First-principles data

| formula | symmetry | system | method | remark | (0/−) level relative to the valence band maximum [eV] | (0/−) level's depth below the conduction band minimum [eV] |
|---|---|---|---|---|---|---|
| Mg₂InPN₄ | No. 31 | Li_Mg center | r2SCAN with HSE06 band edges | further charges may be stable | 0.94 | 2.28 |